DFT results

## La4AsTe3 (space group Cmmm)
r2SCAN+rVV10 results
crystal elongation from the Wulff construction: 1.01
particle flatness (Wulff model): 1.01
Wulff area ratio A_{hkl}/A_total for the dominant form: 67 %
surface energy weighted by Wulff facet area fractions: 0.658 J m-2
E_f of a 5 nm nanoparticle: -1.674 eV/atom
sphericity (Wulff construction): 0.81

## V2Mn4Al3 (space group I4/mmm), (110) surface, slab: large
r2SCAN meta-GGA results
oxygen adsorption energy calculated with the r²SCAN functional: -2.554 eV

## Co3AlSi5 (space group Imm2)
r2SCAN, from the Fermi surface results
mean plasma energy ħω_p: 5.89 eV

## Mn2Fe4GeSi (space group R-3m)
r2SCAN meta-GGA results
B0: 144 GPa